Calculated properties

the reaction MoHCp(CO)3* → MoCp(CO)3* + H* on Mo(110) precovered with 9.1 CO per nm² (1.75 nm² cell) was studied in rev-vdW-DF2, where its molybdenum-hydrogen distance in the activated complex (bond being broken) equals 2.35 Å, its transition-state imaginary-mode wavenumber with immobile slab atoms, sign dropped equals 484 cm-1, its net atomic Bader charges summed over the adsorbate in the transition state equals -2.28 e and its zero-point vibrational energy correction to the forward reaction barrier equals -0.04 eV.